Simulation summary

Within PBEsol+DMFT, the H_i[0] defect in NbCaSi2O7 (C2) (supercell of 33 atoms) is found to have a highest long-lived on-site d-electron moment in the paramagnetic (PM) phase of 0.926 μB and a max. d-shell μ_inst of 1.500 μB.
Within r2SCAN+rVV10, the Al_Nb[0] defect (next to 1 Al, 8 Co and 5 Nb) in AlCoRuNb (P4mm) (supercell of 48 atoms) (remark: not the ground state) is found to have an electronic density of states near the Fermi level (within about 0.4 eV) of 0.453 states/eV per atom, a spin polarization P close to the Fermi level of 38.25 %, a total magnetization of the cell of 13.18 μB and a max. atomic spin moment ms of 1.642 μB.